DFT results

Within HSE06, a native oxygen interstitial (O(i)) in monoclinic ZrO2 (total spin moment of 0 μB in the 0 charge state and 1 μB in the -1 charge state) (remark: a lower electronic state was found; one charge is never the lowest (negative U); from an extrapolated curve; such values missed their lab check) is found to have a relaxation energy (charge -1, from the geometry of charge 0) of 3.71 eV.
Within RPBE at r2SCAN's lattice, the nitrogen-oxygen pair (N(As)–O(As)) in GaAs (charge +1, Cs symmetry, local vibrational mode: the 2nd highest of 6) is found to have a harmonic wavenumber (64-site cell, one k-point) of 436 cm-1.
Within DD-r2SCAN, Ga on Ge's site next to In on Ge's site in diamond-cubic Ge [Fd-3m] (net spin 1 μB at charge -1 and 0 μB at charge -2) (remark: the pair isn't bound at some charges; from an extrapolated curve; such barriers missed their lab check, and real ones can be far lower) is found to have a Marcus capture barrier (electron capture at charge -1) of 0.07 eV, a classical capture barrier from the configuration-coordinate curves (hole capture at charge -2) of 0.17 eV and a Marcus capture barrier (hole capture at charge -2) of 0.12 eV.
layered hexagonal (held flat) GaN with Sr on 16.7% of the cation sites and Sn on 16.7% of the cation sites (stress-free, one quasi-random Ga32Sr8Sn8N48 cell) was studied in r2SCAN+rVV10 (remark: not checked against measurements), where its lattice constant a equals 3.508 Å and its lattice constant c equals 4.913 Å.
Within PBEsol ΔSCF on r2SCAN geometries, an O atom (bonded to 1 Si at 1.66 Å and 3 Mo at 2.20 to 2.33 Å; 3.7 Å from the defect's centre; 1.7 Å into the amorphous SiO2 from the electrode's outer plane) at interstitial C (0.3 Å outside the electrode's outer plane) in a stack of a-SiO2 between two Mo(110) contacts (1.8 extra O/nm²) (remark: atoms' shifts narrowly missed their lab check; one small model of the interface; the stack has a lower, rebuilt form) is found to have a core-level O 1s binding-energy shift (relative to the same atom without the defect) of 0.74 eV, an initial-state part of the O 1s shift (relative to the same atom without the defect) of 0.76 eV and a final-state (screening) part of the O 1s shift (relative to the same atom without the defect) of -0.02 eV.
The reaction O-H* + GaMe3 → O-GaMe2* + CH4 (first ligand exchange) on hydroxylated monoclinic HfO2(-111), with 2.3 terminal OH and 2.3 bridging OH per nm² (1.31 nm² cell) was studied in r2SCAN+rVV10 (remark: not checked against measurements), where its reaction energy (from the separated reactants to the separated products, at the best site found) equals -2.24 eV.
Within r2SCAN, Ir migration by the vacancy mechanism in RhAl [Pm-3m] (starting from Ir on Al's site and a vacancy of Al, whose lowest pair has Ir moved to Rh's site) is found to have a Bader charge of Ir (in the lowest state) of -2.35 e, a magnetic moment of Ir (in the lowest state) of 0 μB, a relaxation volume (in the lowest state) of -3.1 Å³, a shortest Ir-Al distance (in the lowest state) of 2.52 Å and a shortest Ir-Rh distance (in the lowest state) of 2.63 Å.
Within rev-vdW-DF2, the N adatom on the mixed Co/Si-terminated CoSi(100) surface (N coverage 5.1 atoms/nm² (4 per cell), most weakly bound adatom at its most stable site, the rest staying adsorbed) (remark: metastable, as a structure with two adatoms bonded lies lower) is found to have a largest displacement of a host atom (in the cell, from all its N atoms together) of 0.28 Å and a strain energy of the host lattice (in the cell, from all its N atoms together) of 0.89 eV.
Within r2SCAN+rVV10, an uncharged 180° domain wall in NbOI2-type NbOCl2 monolayer (at +4% strain along the metal-oxygen chain axis with the other axis held, started within a pair of chains, two walls per 2 cells) (remark: not checked against measurements; the wall may be at a saddle, and functionals differ widely) is found to have a wall energy (negative if stripes are preferred) of 2.38 meV/Å and a peak polar displacement between the walls as a share of the uniform layer's of 0.99.
Within r2SCAN, an O atom (bonded to 2 In, 1 Ga and 1 Zn; 3.50 Å from the defect) at an O vacancy holding one H (charge -1; as H on metal; the missing O was bonded to 3 In and 1 Ga; nearest metals Ga at 1.8 Å, In at 2.2 Å, In at 2.4 Å, In at 2.5 Å and Ga at 3.4 Å) in amorphous In-Ga-Zn oxide (In:Ga:Zn = 2:1:2) (remark: not checked against measurements; a learned potential made the glass; it may ionize in a larger cell; metals trap two of the electrons, and in HSE06 such forms are almost never as stable as charge +1; without the cell's charged background, about 0.2 eV higher per unit of positive charge; with the core hole its sign may differ) is found to have an initial-state O 1s binding-energy shift (relative to its element's mean in the defect-free film) of 0.44 eV and an initial-state O 1s binding-energy shift (relative to the same atom without the defect) of 0.07 eV.
the polar Pca2₁ phase of HfO2 with 3.12 cat.% La and 3.12 cat.% P (zero external stress, one Hf30LaPO64 SQS supercell, one domain, index 1 for the long axis and 3 for the polar axis, pointing along P relative to fluorite) was studied in r2SCAN+rVV10 (remark: not checked against measurements), where its piezoelectric constant e33 equals -1.23 C/m², its piezoelectric constant e31 equals -1.67 C/m², its piezoelectric constant e32 equals -1.34 C/m², its piezoelectric constant e15 equals -0.16 C/m² and its piezoelectric constant e24 equals 0.65 C/m².
The nitrogen-nitrogen pair (N(O)–N(O)) in hexagonal La2O3 (S = 1/2 center of charge +3 and roughly Ci (inversion) symmetry, on one O site coordinated by 4 La at 2.39 Å on average and another by 4 La at 2.39 Å on average) was studied in DD-PBE0 on HSE06 geometries, where its net spin on all the La atoms equals 0.07 electrons, its net spin on all the N atoms equals 0.83 electrons and its net spin on all the O atoms equals 0.10 electrons.
Within r2SCAN+rVV10, the band of the Al-O stretch of O bonded to two Al and Hf (mixed with the Al-O stretch of O bonded to three Al and Hf; one mode per cell) at the reacting site before the step HfCl3* → HfCl2* + Cl* (earlier: HfCl4 dissociates at its bond to Cl) on bare (0001) surface of α-Al2O3 (A_cell = 1.4 nm²) (remark: such values missed their lab check in r2SCAN+rVV10; other bonds also changed, which the equation doesn't show; less sure, as it couples to atoms that were held) is found to have a harmonic wavenumber of 740 cm-1.
Within ωB97X-D3(BJ), an intermediate of the gas-phase ligand exchange Al(C2H5)F2 + Zn(C2H5)2 → Al(C2H5)2F + Zn(C2H5)F (singlet, with both the old and the new bonds) is found to have an entropy at 298 K and 1 bar relative to the separated reactants of -193.1 J/(mol K) and a total Hirshfeld charge on the first reactant's atoms of -0.24 e.
Within rev-vdW-DF2, CoH(PF3)3(ads) → Co(PF3)3(ads) + H(ads) on CoSi2(110) with mixed Co/Si termination (remark: this method missed its lab check) is found to have an activation barrier from the adsorbed reactant of 0.26 eV.
orthorhombic antipolar Hf0.25Zr0.75O2 (space group No. 61, Pbca) containing germanium on 3.12% of its cation sites (zero stress, one Zr24Hf7GeO64 special quasirandom structure (SQS)) was studied in HSE06 on r2SCAN+rVV10 geometries (remark: not checked against measurements), where its highest filled level relative to the polar Pca21 phase's (aligned at the anions) equals 0.04 eV and its lowest empty level relative to the polar Pca21 phase's (aligned at the anions) equals -0.35 eV.